First-principles data

mBEEF gives hcp Fe [P63/mmc] (+2.4% shear strain between [11-20] and [1-100]) an electronic density of states near the Fermi level (within about 0.2 eV) of 1.139 states/eV per atom, an average band velocity magnitude at EF of 3.740 10⁵ m/s, an E_strain of 3.147 meV atom⁻¹ and a σ_shear of 4.824 GPa.
HSE12s gives rhombohedral Na3VSSe3 [R3m, rhombohedral] a lowest optical phonon frequency at Γ (imaginary shown as negative) of 32.55 cm^-1.
MACE-MPA-0 (machine-learned potential) gives delafossite PdCoO2 [R-3m, rhombohedral] (+2% strain along [0001], no Poisson relaxation) an E_strain of 4.315 meV atom⁻¹ and a uniaxial stress σ (positive in tension) of 6.069 GPa.
r²SCAN gives tetragonal SrCo3O4 [P4/mmm, tetragonal] (remark: doubtful) a net magnetic moment μ of 1.08 Bohr magnetons per atom.
HSE gives rhombohedral Hf5C3P2 [R-3m, rhombohedral] a computed VBM–CBM gap of 0.00 eV.
GGA-PBEsol gives rhombohedral BaIrCu2 [R-3m, rhombohedral] a volume per atom of 21.0 Å^3/atom.
r²SCAN predicts that rhombohedral ordered ZnS0.2Te0.8 [R-3m, rhombohedral] (remark: doubtful) has an electronic density of states near the Fermi level (within about 0.2 eV) of 0.332 states/eV per atom.
AK13 gives tetragonal ZnAc2O4 [I4/mmm, tetragonal] ((001) plane strained biaxially by -1%) a CBM effective mass of 0.61 m₀.
r²SCAN predicts that cubic Ir2CdGa [Fm-3m, cubic] (remark: without LO-TO splitting) has a highest optical phonon frequency at Γ of 209 cm^-1.
r²SCAN predicts that tetragonal silver gallium diselenide (AgGaSe2) [P4_2/m, tetragonal] (at the lattice parameters of AuGaSe2) has a computed Eg^dir of 2.829 eV. Experimentally, unstrained AgGaSe2 (I-42d) has a band gap of 1.8 eV.
GGA-PBEsol gives alpha-nickel molybdate [C2/m, monoclinic] ((100) plane strained biaxially by +1.6%) a CBM effective mass of 1.88 m₀.
r²SCAN predicts that orthorhombic KCr2F7 [Cmmm, orthorhombic] (at the lattice parameters of KTi2F7) has a largest local magnetic moment (spin contribution) of 2.531 μ_B.